Simulation summary

According to HSE, the Cl_Se defect in K2AgVSe4 (Fddd) (1-in-16 replacement) (remark: doubtful: a label or description may not fit the structure that was computed) has a lattice constant a of 13.54 Å, a lattice constant b of 6.156 Å, a lattice constant c of 13.50 Å and a mean distance from the doped site to its 2 nearest neighbours of 2.813 Å.